DFT results

triclinic Li14Zn12N13(100) surface [#1] | r²SCAN | γ_surf 1.21 J m⁻²
tetragonal LaI2F(120) surface [#87] | r2SCAN+rVV10 | γ_surf 0.08 J m⁻²
Sr3La2Te2O12 [P21/c], (001) surface | r²SCAN (remark: perhaps lowered by a distortion) | γ_surf 0.91 J m⁻²
monoclinic Cs2BaSiO4(110) surface [#12] | r²SCAN | γ_surf 0.48 J m⁻²
orthorhombic LiAlTeSe(011) surface [#33] | r2SCAN+rVV10 | γ_surf 0.53 J m⁻²
rhombohedral YInSe2(0001) surface [#166] | r2SCAN+rVV10 (remark: may be polar) | γ_surf 0.67 J m⁻²
hexagonal BaPtSb(10-12) surface [#187] | r²SCAN | γ_surf 0.76 J m⁻²
orthorhombic Cs2MgTe2(110) surface [#72] | r²SCAN | γ_surf 0.16 J m⁻²
CrB-type MnB(111) surface | r²SCAN | γ_surf 2.39 J m⁻²
orthorhombic BaLaAlTiO6(101) surface [#47] | r²SCAN | γ_surf 1.17 J m⁻²
orthorhombic Nb4PtZn2(112) surface [#65] | r²SCAN | γ_surf 2.31 J m⁻²
Sc2InGa2 [P4/mbm], (210) surface | r²SCAN | γ_surf 1.28 J m⁻²
Nb3Co3CuInSn2 [Imm2], (011) surface, no spin | r²SCAN (remark: may be polar) | γ_surf 2.11 J m⁻²
ThRu2P2 [Pnma], (101) surface | r²SCAN (remark: may be polar) | γ_surf 1.57 J m⁻²
tetragonal MgAl2Te4(110) surface [#82] | r2SCAN+rVV10 | γ_surf 0.57 J m⁻²
CaSb3S3Br5 [Pm], (001) surface | r2SCAN+rVV10 (remark: may be polar) | γ_surf 0.28 J m⁻²
defect chalcopyrite ZnIn2Se4(110) surface | r2SCAN+rVV10 (remark: may be polar) | γ_surf 0.69 J m⁻²
tetragonal ScPa3N4(001) surface [#129] | r²SCAN | γ_surf 1.76 J m⁻²
orthorhombic Cs2CrO4(100) surface [#36], no spin | r²SCAN | γ_surf 0.25 J m⁻²
tetragonal LiCr4N5(130) surface [#87] | r²SCAN | γ_surf 1.23 J m⁻²
orthorhombic Sr2BiO4(111) surface [#55] | r2SCAN+rVV10 | γ_surf 0.82 J m⁻²
MgCuGa2 [P4/mmm], (111) surface | r²SCAN (remark: perhaps lowered by a distortion) | γ_surf 0.63 J m⁻²
rhombohedral Zr2VRe3(11-23) surface [#166] | r²SCAN | γ_surf 3.04 J m⁻²
orthorhombic Li3SbSe4(011) surface [#33] | r2SCAN+rVV10 | γ_surf 0.36 J m⁻²